* Au5/Ru(0001), no reaction with the surface: RPBE (remark: the same calculation in r2SCAN+rVV10 missed its lab check; a larger cell may hold a lower, longer shape) energy of the heaped or upright form less the flat-lying form 0.31 eV
* silanol-terminated SiO2(101) in the α-cristobalite structure, α_OH = 4.9 OH/nm² (single silanols only), reaction O-H* + SiMe3(NC4H8) → O-SiMe2(NC4H8)* + CH4 (first ligand exchange), 1.63 nm² surface cell: transition-state theory on r2SCAN+rVV10 (remark: this method missed its lab check on barriers) log10 of the rate constant of crossing the barrier in s⁻¹ (from the adsorbed state, 100 °C) -13.4, log10 of the rate constant of crossing the barrier in s⁻¹ (from the adsorbed state, 200 °C) -8.2, log10 of the rate constant of crossing the barrier in s⁻¹ (from the adsorbed state, 300 °C) -4.7, log10 of the rate constant of crossing the barrier in s⁻¹ (from the adsorbed state, 400 °C) -2.3